Simulation summary

Within r²SCAN, Pb substituting for Ga in β-gallia (charge -1, on the Ga site with 6 O at 1.94 to 2.07 Å, atom: Pb with 6 O at 2.28 to 2.47 Å, part of the defect) is found to have a Bader charge of Pb (ground state) of 1.41 e.